{"formula": "a free-standing (110) film of 6 cation layers cut from rutile (P42/mnm) TiO2", "case": "2×1 cell, bare, doped with 2 La for Ti and 1 O vacancy per 38 Å² cell, dopants in the second cation layer", "xc": "r2SCAN on r2SCAN+rVV10 geometries", "remark": "not checked against measurements", "solution energy (taking up hexagonal La2O3 and giving off rutile TiO2) [eV per La]": 0.451, "doping-induced change in the vacuum level difference (dopant-side surface minus opposite surface) [eV]": 0.03}
{"formula": "unsupported 6-cation-layer (010) slab cleaved from ferroelectric o-Hf0.5Zr0.5O2 (Pca21)", "case": "polar axis c, Hf and Zr in alternate planes, 2×1 cell, bare, doped with 1 La for Hf and 1 interstitial H per 53 Å² cell, dopants in the second cation layer", "xc": "PBEsol on r2SCAN+rVV10 geometries", "remark": "not checked against measurements", "solution energy E_sol referenced to h-La2O3, H2O and m-HfO2 [eV per La]": -0.973, "doping-induced change in the vacuum level difference (dopant-side surface minus opposite surface) [eV]": -0.03}